DFT results

## InAl2As3 [Cc]
DFT-HSE06 results
computed energy band gap: 2.0 eV

## AgAuAl2O4 [P-6m2], (11-20) surface plane, slab thickness = 5.8 Å
mBEEF results
electron affinity: 3.9 eV